DFT results

- In_Si in CoSi(100) (Co/Si-terminated, site depth 3.0 Å): RPBE on rescaled rev-vdW-DF2 geometries (remark: the same calculation in rev-vdW-DF2 missed its lab check on pure metals; the clean slab may be magnetic) substitution energy E_sub with InH₃ gas minus 3/2 H₂ as the In reservoir and solid Si as the Si reservoir 0.91 eV
- one Ta dopant at a first-layer Mo lattice site of the Mo(100) slab: rev-vdW-DF2 (remark: this method missed its lab check on pure metals) substitution energy of Ta for Mo relative to bulk Ta and bulk Mo -0.33 eV, segregation energy ΔE_seg referenced to a like site 4.6 Å beneath the surface (negative values favour this site) -0.01 eV
- Ni in place of one Si atom 4.4 Å below the Si-terminated tetragonal MoSi2(112) surface: r2SCAN+rVV10 on rescaled rev-vdW-DF2 geometries (remark: the same calculation in rev-vdW-DF2 missed its lab check on pure metals) substitutional formation energy referenced to ferromagnetic solid Ni and to solid Si 1.90 eV
- Ga in place of one Ru atom 3.9 Å below the stepped Ru(10-15) surface: rev-vdW-DF2 (remark: this method missed its lab check on pure metals) substitution energy E_sub with GaH₃ gas minus 3/2 H₂ as the Ga reservoir and solid Ru as the Ru reservoir -1.56 eV
- substitutional B at a top-layer Al site of the Al-terminated RuAl(100) surface: RPBE on rescaled rev-vdW-DF2 geometries (remark: the same calculation in rev-vdW-DF2 missed its lab check on pure metals; run without spin, though it may be magnetic) substitution energy E_sub with BH₃ gas minus 3/2 H₂ as the B reservoir and solid Al as the Al reservoir -0.35 eV, segregation energy ΔE_seg referenced to a like site 5.8 Å beneath the surface (negative values favour this site) -1.63 eV
- C occupying a single Al vacancy 5.5 Å below the γ-TiAl(110) surface with Al termination, (hkl) based on the 4-atom cell, C displaced from the site after relaxation: BEEF-vdW on rescaled rev-vdW-DF2 geometries (remark: the same calculation in rev-vdW-DF2 missed its lab check on pure metals) substitution energy of C for Al (C referenced to gas-phase CH₄ minus 2 H₂, Al to solid Al) 3.34 eV
- P on Ta's site in amorphous Ta2N, mean over sites: RPBE on r2SCAN geometries (remark: not checked against measurements; a learned potential made the glass) site-substitution energy against elemental bulk P and Ta 0.97 eV
- Cl in place of one Si atom 2.7 Å below the Si-terminated IrSi(011) surface, axes b < a < c: BEEF-vdW on rescaled rev-vdW-DF2 geometries (remark: the same calculation in rev-vdW-DF2 missed its lab check on pure metals; a whole plane shifted sideways, so it may depend on the slab's size) ΔE for host + HCl(g) → host with Cl replacing one Si + ½ H₂(g) + Si(s) 4.85 eV
- Al substituting for one Ti atom at a depth of 4.7 Å in Si-terminated C54 TiSi₂(111), a < b < c setting: RPBE on rescaled rev-vdW-DF2 geometries (remark: the same calculation in rev-vdW-DF2 missed its lab check on pure metals; the clean surface is partly reconstructed) substitution energy of Al for Ti relative to bulk Al and bulk Ti 2.85 eV
- Ag in place of one Si atom 4.6 Å below the Si-terminated NiSi2(111) surface: RPBE on rescaled rev-vdW-DF2 geometries (remark: the same calculation in rev-vdW-DF2 missed its lab check on pure metals) substitution energy of Ag for Si relative to bulk Ag and bulk Si 0.65 eV
- Ge in place of one Si atom 3.3 Å below the Ni/Si-terminated NiSi(010) surface, axes b < a < c: r2SCAN+rVV10 on rescaled rev-vdW-DF2 geometries (remark: the same calculation in rev-vdW-DF2 missed its lab check on pure metals) substitution energy of Ge for Si relative to bulk Ge and bulk Si 0.47 eV, segregation energy ΔE_seg referenced to a like site 5.0 Å beneath the surface (negative values favour this site) -0.02 eV
- single Sb dopant replacing a host atom 4.0 Å under the Rh(110) surface: r2SCAN+rVV10 on rescaled rev-vdW-DF2 geometries (remark: the same calculation in rev-vdW-DF2 missed its lab check on pure metals) substitution energy E_sub with SbH₃ gas minus 3/2 H₂ as the Sb reservoir and solid Rh as the Rh reservoir -1.95 eV, segregation energy ΔE_seg referenced to a like site 5.2 Å beneath the surface (negative values favour this site) -0.08 eV
- one Mo dopant at a first-layer Cu lattice site of the Cu(111) slab: RPBE on rescaled rev-vdW-DF2 geometries (remark: the same calculation in rev-vdW-DF2 missed its lab check on pure metals; magnetic, but relaxed without spin) substitution energy of Mo for Cu relative to bulk Mo and bulk Cu 2.27 eV, segregation energy ΔE_seg referenced to a like site 4.1 Å beneath the surface (negative values favour this site) 0.47 eV
- single Ni dopant replacing a host atom 2.3 Å under the Pd(111) surface: rev-vdW-DF2 (remark: this method missed its lab check on pure metals; magnetic, but relaxed without spin) substitutional formation energy referenced to ferromagnetic solid Ni and to solid Pd 0.13 eV
- single Ge-for-Mo substitution 0.6 Å under the terminating Si plane of Mo₃Si(110): RPBE on rescaled rev-vdW-DF2 geometries (remark: the same calculation in rev-vdW-DF2 missed its lab check on pure metals) substitution energy of Ge for Mo relative to bulk Ge and bulk Mo 1.06 eV, segregation energy ΔE_seg referenced to a like site 4.1 Å beneath the surface (negative values favour this site) -0.63 eV
- single Pt-for-Ta substitution 4.0 Å under the terminating Al plane of Al₃Ta(110): r2SCAN+rVV10 on rescaled rev-vdW-DF2 geometries (remark: the same calculation in rev-vdW-DF2 missed its lab check on pure metals) substitution energy of Pt for Ta relative to bulk Pt and bulk Ta -0.05 eV
- Ni_Sc in Al₃Sc(111) (Al/Sc-terminated, site depth 0.2 Å): rev-vdW-DF2 (remark: this method missed its lab check on pure metals) substitutional formation energy referenced to ferromagnetic solid Ni and to solid Sc 1.40 eV, segregation energy ΔE_seg referenced to a like site 4.9 Å beneath the surface (negative values favour this site) -0.53 eV
- stepped Ir(211) with one top-plane Ir atom replaced by As: rev-vdW-DF2 (remark: this method missed its lab check on pure metals) substitution energy E_sub with AsH₃ gas minus 3/2 H₂ as the As reservoir and solid Ir as the Ir reservoir -2.64 eV, segregation energy ΔE_seg referenced to a like site 4.6 Å beneath the surface (negative values favour this site) -3.40 eV
- Cl in place of one W atom 3.1 Å below the W(100) surface: BEEF-vdW on rescaled rev-vdW-DF2 geometries (remark: the same calculation in rev-vdW-DF2 missed its lab check on pure metals) ΔE for host + HCl(g) → host with Cl replacing one W + ½ H₂(g) + W(s) 5.14 eV, segregation energy ΔE_seg referenced to a like site 4.6 Å beneath the surface (negative values favour this site) -0.49 eV
- single Si-for-Ta substitution 0.6 Å deep in the N-terminated ε-TaN(101̄1) slab: BEEF-vdW on rescaled rev-vdW-DF2 geometries (remark: the same calculation in rev-vdW-DF2 missed its lab check on pure metals) substitution energy of Si for Ta relative to bulk Si and bulk Ta 1.20 eV
- one Cu dopant at a first-layer Pt lattice site of the Pt(111) slab: BEEF-vdW on rescaled rev-vdW-DF2 geometries (remark: the same calculation in rev-vdW-DF2 missed its lab check on pure metals) substitution energy of Cu for Pt relative to bulk Cu and bulk Pt -0.19 eV, segregation energy ΔE_seg referenced to a like site 4.6 Å beneath the surface (negative values favour this site) 0.30 eV
- single Si dopant replacing a host atom 4.6 Å under the Ta(110) surface: rev-vdW-DF2 (remark: this method missed its lab check on pure metals) substitution energy of Si for Ta relative to bulk Si and bulk Ta -0.54 eV
- Mo on Ir's site in amorphous Ir45Ta55, mean over sites: RPBE on r2SCAN geometries (remark: not checked against measurements; a learned potential made the glass; only 2 sites gave a value) site-substitution energy against elemental bulk Mo and Ir 1.11 eV
- C in place of one Si atom 6.1 Å below the Si-terminated CoSi2(111) surface: BEEF-vdW on rescaled rev-vdW-DF2 geometries (remark: the same calculation in rev-vdW-DF2 missed its lab check on pure metals; the thin clean slab is slightly more stable with its upper planes slid; a whole plane shifted sideways, so it may depend on the slab's size) substitution energy of C for Si (C referenced to gas-phase CH₄ minus 2 H₂, Si to solid Si) 4.21 eV
- substitutional iridium on an zirconium site in a-Cu₅₀Zr₅₀, averaged over sites: RPBE on r2SCAN geometries (remark: not checked against measurements; a learned potential made the glass; only 1 site gave a value) site-substitution energy against elemental bulk Ir and Zr -0.59 eV
- As in place of one Si atom 4.4 Å below the Si-terminated tetragonal WSi2(112) surface: rev-vdW-DF2 (remark: this method missed its lab check on pure metals) substitution energy E_sub with AsH₃ gas minus 3/2 H₂ as the As reservoir and solid Si as the Si reservoir -0.10 eV
- substitutional Mg on one Al site 4.7 Å below the Al-terminated θ-CuAl₂(001) surface: rev-vdW-DF2 (remark: this method missed its lab check on pure metals) substitution energy of Mg for Al relative to bulk Mg and bulk Al 0.04 eV
- As in place of one N atom 2.1 Å below the TiN(100) surface: RPBE on rescaled rev-vdW-DF2 geometries (remark: the same calculation in rev-vdW-DF2 missed its lab check on pure metals) substitution energy (As taken from gaseous AsH3 minus 3/2 H2, N returned to gaseous NH3 minus 3/2 H2) 4.39 eV
- Cu_Ir in IrAl(110) (Al/Ir-terminated, site depth 4.4 Å): RPBE on rescaled rev-vdW-DF2 geometries (remark: the same calculation in rev-vdW-DF2 missed its lab check on pure metals) substitution energy of Cu for Ir relative to bulk Cu and bulk Ir 1.47 eV
- single Ni-for-Ta substitution 0.8 Å under the terminating Si plane of TaSi₂(101̄2): BEEF-vdW on rescaled rev-vdW-DF2 geometries (remark: the same calculation in rev-vdW-DF2 missed its lab check on pure metals) substitutional formation energy referenced to ferromagnetic solid Ni and to solid Ta 0.71 eV, segregation energy ΔE_seg referenced to a like site 4.2 Å beneath the surface (negative values favour this site) -1.65 eV
- Si-terminated PtSi(011) slab with B substituted at one Si site 5.1 Å below the surface, lattice constants ordered b < a < c: r2SCAN+rVV10 on rescaled rev-vdW-DF2 geometries (remark: the same calculation in rev-vdW-DF2 missed its lab check on pure metals) substitution energy E_sub with BH₃ gas minus 3/2 H₂ as the B reservoir and solid Si as the Si reservoir 0.40 eV
- N in place of one Ti atom 3.8 Å below the Si/Ti-terminated Ti5Si3(0001) surface, N relaxes off the site: r2SCAN+rVV10 on rescaled rev-vdW-DF2 geometries (remark: the same calculation in rev-vdW-DF2 missed its lab check on pure metals; the slab may have a lower magnetic state) substitution energy E_sub with NH₃ gas minus 3/2 H₂ as the N reservoir and solid Ti as the Ti reservoir 3.64 eV